First-principles data

amorphous Ga-Zn oxide (Ga:Zn = 2:1), H atom (of a hydroxyl; nearest O at 0.979 and 2.19 Å; its O has Ga at 1.86 Å (which has 4 O), Ga at 2.00 Å (5 O)) at interstitial H (charge -1; as a hydroxyl; nearest metals Ga at 2.4 Å, Ga at 2.6 Å, Ga at 2.9 Å, Zn at 3.0 Å and Ga at 3.1 Å) by HSE06 on r²SCAN geometries (remark: such values missed their lab check, which had only other elements; a learned potential made the glass; metals trap two of the electrons) → ²H C_Q 0.255 MHz, quadrupolar asymmetry 0.09
reaction chd* → cyclo[CH2CHCHCHCHCH]* + H* on Mo(110) precovered with 1.1 PhMe per nm², 1.75 nm² cell, chd: 1,3-cyclohexadiene by harmonic transition-state theory on r²SCAN+rVV10//rev-vdW-DF2 (remark: the same calculation in rev-vdW-DF2 missed its lab check on clean surfaces' barriers; may be too fast, as any rise to the separated fragments isn't counted) → log10 k<sub>f</sub>(200 °C) in s⁻¹ 10.3, log10 k<sub>f</sub>(300 °C) in s⁻¹ 10.8, log10 k<sub>f</sub>(400 °C) in s⁻¹ 11.2
inward C diffusion at the C54 TiSi<sub>2</sub>(131) surface with Si/Ti termination, a < b < c axes, 1.4 C atoms/nm² coverage, out of the favoured surface site into the favoured site at most 2.15 Å below the surface by BEEF-vdW on rescaled rev-vdW-DF2 geometries (remark: not checked against measurements; the highest saddle may be that of a move along the surface; the saddle leads to a state with a displaced host atom) → overall ΔE‡ (no ZPE correction) 0.65 eV
p(2×2)-O on Ir(111) at a quarter monolayer in fcc hollows, band of the C-H stretch of CH bonded to two C, Ir and Pt (mixed with the symmetric C-H stretch of CH3 bonded to Pt; one mode per cell) at the reacting site after the step Pt(MeCp)Me3 → C9H15Pt* + H* (Pt(MeCp)Me3 dissociates at a C-H bond of the ring's methyl), computational cell 1.0 nm² in area by rev-vdW-DF2 (remark: not checked against measurements; the product may have lower forms) → per-cell infrared absorption intensity for light polarized normal to the surface 5.1 km/mol
Si vacancy near the SiO<sub>2</sub>/4H-SiC(1-100) interface, 1.1 Å into 4H-SiC from interface 2, site bonded to 3 C + 1 O by TASK (remark: one site in one model; the defect moves or rebonds away from this site; includes a wider rearrangement of the stack; its rebonding leaves an atom further out short of a bond; a broken-symmetry spin state; the same calculation in HSE06 missed its lab check) → effective U for charge state 0 -0.47 eV, effective U for charge state -1 0.73 eV
hexagonal wurtzite CdS (P6₃mc) containing 5.5×10²⁰ Cl per cm³ on S sites, 2.78% of them, neutral dopants in a periodic supercell, lattice constants fixed at the undoped r2SCAN+rVV10 values, without SOC by LAK on r²SCAN geometries (remark: the same calculation in HSE06 missed its lab check) → theoretical bandgap shift upon doping, measured between the host-like band edges -0.034 eV
unpassivated (0001) face of hexagonal La<sub>2</sub>O<sub>3</sub>, ordered monolayer of the alcohol C10H5F17O (R-OH → RO* + H*, R = 1H,1H,2H,2H-perfluorodecyl, H* on a surface anion), 2.99 molecules/nm², 2 per cell by optB88-vdW on rev-vdW-DF2 geometries (remark: not checked against measurements; includes a rearrangement of the surface) → grafting energy per molecule from the vapour onto the ungrafted surface (favourable when negative) -2.35 eV
monoclinic hafnium(IV) oxide, complex formed by a Ba atom occupying a Hf lattice site and a Nb atom occupying a Hf lattice site, energetically preferred configuration in each charge state by HSE (remark: the pair may not be bound; not checked against measurements) → defect relaxation volume in charge state -3 at E<sub>F</sub> = E<sub>VBM</sub> 21.6 Å3, relaxation volume in charge state -3 with the Fermi level at the conduction band minimum 21.4 Å3
H-Ge(110) surface with each top Ge atom singly terminated, etch step (*Ge)(*GeH)GeCl2 → the surface without it + GeCl2(g) (GeCl2 leaving; once the site has reacted with 1 HCl), simulation box with 1.36 nm² in-plane area by HSE06-D3(BJ)//r²SCAN+rVV10 with a ωB97M-V cluster correction (remark: r2SCAN+rVV10 missed its lab check on barriers) → activation energy 1.28 eV, reverse barrier from the adsorbed products 0.92 eV
beta-trisilicon tetranitride (P6<sub>3</sub>/m), complex formed by a Ge atom occupying a Si lattice site and a P atom occupying a Si lattice site, charge 0, spin 1/2, about C1 symmetry, nucleus: Si with 4 N at 1.72 to 1.74 Å, 5.93 Å from the atom with the most spin by DD-PBE0 on HSE06 geometries (remark: this charge is never the stable one) → local spin population from Voronoi analysis 0.009 electrons
V_O–N pair near the orthorhombic Hf<sub>0.5</sub>Zr<sub>0.5</sub>O<sub>2</sub>(100)/amorphous Al<sub>2</sub>O<sub>3</sub> heterointerface, a-Al<sub>2</sub>O<sub>3</sub> side of interface 1, d = 0.7 Å by r²SCAN (remark: one site in one model; a lower structure may be missing; the defect moves or rebonds away from this site; includes a wider rearrangement of the stack; not checked against measurements) → energy released on binding a free N atom, with the defect in charge state +2 both before and after 1.43 eV
zircon-type ZrSiO<sub>4</sub>, complex formed by an Al atom occupying a Si lattice site and interstitial H, charge -1, spin 1/2, about C1 symmetry, nucleus: O with 1 H at 0.98 Å, 1 Al at 1.78 Å and 2 Zr at 2.25 to 2.35 Å, 2.25 Å from the atom with the most spin by HSE (remark: this charge is never the stable one) → ¹⁷O isotropic hyperfine coupling constant 4.35 MHz, ¹⁷O anisotropic HFCC A<sub>aniso</sub> (A∥ = A<sub>iso</sub> + 2A_aniso) -1.28 MHz, ¹⁷O NQCC -6.27 MHz, η<sub>EFG</sub> 0.18, local spin population from Voronoi analysis 0.028 electrons, spin-up minus spin-down s occupation in the atom's PAW sphere -0.001 electrons
Ga-Zn-O in the amorphous phase (Ga:Zn at. ratio 1:2), Zn atom (bonded to 4 O; 3.34 Å from the defect) at an O vacancy (charge +2; the missing O was bonded to 4 Zn; nearest metals Zn at 2.2 Å, Zn at 2.6 Å, Zn at 2.8 Å, Ga at 3.1 Å and Zn at 3.3 Å) by r²SCAN (remark: such values missed their lab check; a learned potential made the glass; includes a lasting rearrangement of the glass) → zinc-67 quadrupolar coupling C_Q 18.1 MHz, quadrupolar asymmetry 0.51
hexagonal gallium mononitride, complex formed by a Be atom occupying a Ga lattice site and a Mg atom occupying a Ga lattice site, charge -1, spin 1/2, about C1 symmetry, nucleus: N with 1 Be at 1.83 Å and 3 Ga at 1.94 to 1.96 Å, 2.79 Å from the atom with the most spin by r²SCAN on HSE06 geometries (remark: in a test radical the isotropic part was over 25% off the all-electron value) → a<sub>iso</sub>(¹⁴N) 15.5 MHz, nitrogen-14 anisotropic hyperfine parameter (A∥ − a)/2 6.11 MHz
reaction NiCp(NO)(g) + 1/3 Si3H8(g) → NiSi(s) + 2/3 CpH(g) + 1/6 CH2CHCCH(g) + CO(g) + NH3(g) by rev-vdW-DF2 (remark: this method missed its lab check, putting depositions too far uphill) → electronic energy of reaction -2.55 eV, free energy change of the reaction at 200 °C, 1 bar of each gas -3.47 eV, free energy change of the reaction at 300 °C, 1 bar of each gas -3.68 eV, free energy change of the reaction at 400 °C, 1 bar of each gas -3.89 eV
Ga_Al defect near the Al<sub>2</sub>O<sub>3</sub>-on-Al<sub>0.25</sub>Ga<sub>0.75</sub>N(0001) interface, 3.1 Å from the N-face Al<sub>0.25</sub>Ga<sub>0.75</sub>N (000-1) interface (interface 2) into the amorphous Al<sub>2</sub>O<sub>3</sub>, bonded to 4 O by HSE (remark: one site in one model; shallow levels aren't counted) → thermodynamically stable charge state for all Fermi levels in the Al<sub>0.25</sub>Ga<sub>0.75</sub>N gap 0.00 e
amorphous Ga-Zn oxide (Ga:Zn = 1:5), O atom (bonded to 1 Ga and 2 Zn at 1.81 to 1.99 Å), defect-free, quenched sample 3 by r²SCAN with semicore states (remark: such values missed their lab check; a learned potential made the glass) → C_Q (e²qQ/h) of ¹⁷O -4.17 MHz
bare rutile GeO2(110), etch step *GeCl2 + HCl(g) → *GeCl2-Cl + H (on 1 O) (HCl splitting its H-Cl bond; once the site has reacted with 2 HCl), 1.07 nm² cell by r²SCAN+rVV10 (remark: sensitive to the slab's thickness) → ZPE correction to E<sub>a</sub> (adsorbed state → TS) -0.06 eV, ΔZPE (separated reactants → TS) 0.00 eV, ZPE(adsorbed reactant state) − ZPE(separated reactants) 0.05 eV
atomic N on the ferromagnetic Ni(111) surface, 2.1 N atoms/nm², most stable site by BEEF-vdW on rescaled rev-vdW-DF2 geometries (remark: the same calculation in rev-vdW-DF2 missed its lab check on pure metals) → nitrogen adsorption energy ΔE<sub>ads</sub> referenced to NH<sub>3</sub>(g) − 3/2 H<sub>2</sub>(g) (negative values are exothermic) 0.84 eV
bare TiN(100) surface, ordered monolayer of the sulfonic acid C10H5F17O3S (R-SO3H → RSO3* + ½ H2, R = 1H,1H,2H,2H-perfluorodecyl), 2.8 molecules/nm², 1 per cell by optB88-vdW on rev-vdW-DF2 geometries (remark: not checked against measurements) → grafting energy per molecule from the vapour onto the ungrafted surface (favourable when negative) -4.04 eV
a-In-Ga-Zn-O (In:Ga:Zn = 4:1:1) containing an H_i defect, 174-atom model no. 3, E<sub>F</sub> = E<sub>CBM</sub>, chemical potential from ½H<sub>2</sub> by HISS (remark: a learned potential made the glass; not checked against measurements) → minimum formation energy among the sites for charge +1 -1.02 eV
otherwise hydrogen-terminated Ge(001) 2x1 surface, reaction H* + Cl* → HCl(g) (recombinative desorption) at neighbouring atoms of two dimers in one row (Ge-H and Sn-Cl), slab model with a 2.56 nm² lateral cell by HSE06-D3(BJ)//r²SCAN+rVV10 with a ωB97M-V cluster correction (remark: not checked against measurements) → reaction energy ΔE<sub>r</sub> to the isolated products 2.25 eV
low quartz (silicon(IV) oxide), complex formed by a Hf atom occupying a Si lattice site and a S atom occupying an O lattice site, defect charge +3, electron spin 1/2, point symmetry ~C1 by HSE → spin population summed over all Hf atoms 0.00 electrons, spin population summed over all O atoms 0.27 electrons, spin population summed over all S atoms 0.72 electrons, spin population summed over all Si atoms 0.00 electrons
the reaction HF* → F* + H* on Si-terminated tetragonal WSi2(112) precovered with 16.9 F per nm², 1.24 nm² cell by optB88-vdW//rev-vdW-DF2 (remark: the same calculation in rev-vdW-DF2 missed its lab check on clean surfaces' barriers; the surface itself rearranges; the layer has a lower arrangement that the search missed; may include a further rebuilding of the surface) → reaction barrier measured from the adsorbed reactant 1.00 eV